Calculated properties

* LaY2In6 (space group P6/mmm), neutral interstitial yttrium (Y_i), 27-atom simulation cell, with respect to the elemental phases: PET-OMat-S (machine-learned potential) defect formation enthalpy ΔHf 2.56 eV
* ScZr2InN (space group P4/mmm), neutral Sc vacancy, 30-atom cell, from the pure elements: HSE06 (remark: doubtful: it includes the strain energy of another functional's geometry) defect formation enthalpy ΔHf 1.74 eV
* Zr4SnC2Sb (space group P-6m2), neutral zirconium monovacancy (V_Zr) (site 2 of 2), 32-atom simulation cell, with respect to the elemental phases: vdW-DF2 (remark: doubtful: it includes the strain energy of another functional's geometry) defect formation enthalpy ΔHf 3.08 eV
* WTi8CrC10 (space group C2/m), neutral tungsten-on-titanium antisite defect (W_Ti) (site 2 of 4), 40-atom simulation cell, with respect to the elemental phases: optB88-vdW (remark: doubtful: it includes the strain energy of another functional's geometry) defect formation enthalpy ΔHf 1.30 eV